DFT results

DFT-HSE06 gives the AlNbCN (11-20) surface (space group No. 156) (6.4 Å film) an ionization potential of 4.21 eV.
DFT-HSE06 predicts that the (11-20) surface of Cd2ZnS2Te (space group P3m1) (4.1 Å film) has an ionization potential of 6.38 eV.